First-principles data

Within DFT-PBEsol, TiSi3C4 (P3m1) is found to have a hole conductivity effective mass (directional harmonic mean) of 0.723 m_0, a Hill-averaged shear modulus G_H of 89.35 GPa, an E_Hill of 234.0 GPa, a C11 of 415.5 GPa and a C12 of 111.3 GPa.
BeMg3Se4 (R3m) was studied in DFT-r2SCAN, where its hole conductivity effective mass (directional harmonic mean) equals 0.550 m_0.
Within LDA (VWN), TiSiC2 (R3m) is found to have a hole conductivity effective mass (directional harmonic mean) of 1.374 m_0.
Within TM, ScInGaN3 (P3m1) is found to have a hole conductivity effective mass (directional harmonic mean) of 0.666 m_0.
AlGaSnI6 (R3) was studied in r2SCAN+D3(BJ), where its hole conductivity effective mass (directional harmonic mean) equals 1.058 m_0, its ω_max(Γ) of the simulation cell equals 374.7 1/cm and its Ga2SnI6–Al2SnI6 mixing energy (R3 endmembers as reference) equals -15.57 meV per atom.
NaAlPb2O6 (R3) was studied in DFT-r2SCAN (remark: doubtful), where its hole conductivity effective mass (directional harmonic mean) equals 3.083 m_0.
Pb3CdSSe3 (Imm2) was studied in mTASK, where its hole conductivity effective mass (directional harmonic mean) equals 0.255 m_0.
Within DFT-PBEsol, NaNbO2 (R3m) is found to have a hole conductivity effective mass (directional harmonic mean) of 0.665 m_0, a Hill-averaged shear modulus G_H of 97.28 GPa, an E_Hill of 241.6 GPa, a C11 of 379.0 GPa and a C12 of 108.0 GPa.